Computed values

compound  case  theory  remark  ground-state intrinsic atomic orbital charge q_IAO of O [e]
HfO2/SiO2/Si(001)  O atom (bonded to 1 Si at 1.69 Å and 2 Hf at 2.08 to 2.31 Å; 2.5 Å from the defect's centre; 0.2 Å into the amorphous SiO2 from the SiO2/HfO2 interface nearest the channel's upper face) at an O vacancy (charge 0; 2.1 Å into the amorphous SiO2 from the SiO2/HfO2 interface nearest the channel's upper face) in a stack  HSE06 hybrid DFT  one small model of the interface  -0.84
SiO2/Si(111) interface  O atom (bonded to 2 Si at 1.62 to 1.67 Å with an angle of 137°; 3.2 Å from the defect's centre; 0.8 Å into the amorphous SiO2 from the interface) at interstitial H (charge -1; 2.4 Å into the amorphous SiO2 from the interface) in a stack  HSE06 hybrid DFT  one small model of the interface; a bond of the stack has broken  -0.90
bilayer of a-HfO2 on top of a-In3GaZn2O8  added O atom (bonded to 2 Zn at 1.98 to 2.01 Å and 2 In at 2.13 to 2.29 Å; 0.8 Å into the amorphous In3GaZn2O8 from the interface) at interstitial O (charge -2; 0.8 Å into the amorphous In3GaZn2O8 from the interface) in a stack  HSE06 hybrid DFT  one small model of the interface; includes a wider rearrangement of the stack  -1.09
amorphous SiO2 with an orthorhombic Hf0.5Zr0.5O2(100) overlayer  O atom (bonded to 1 Si at 1.66 Å, 1 Al at 1.84 Å and 1 Zr at 2.24 Å; bonded to the added Al; 0.1 Å into the orthorhombic Hf0.5Zr0.5O2 from the interface) at an O vacancy with 2 Al in place of Zr and Hf beside it (charge 0; 1.2 Å into the orthorhombic Hf0.5Zr0.5O2 from the interface) in a stack  HSE06 hybrid DFT  one small model of the interface; the alloy is an ordered stand-in  -0.88